Simulation summary

1. In2AlGa3P6 (P1): PBEsol formation enthalpy -0.4 eV per atom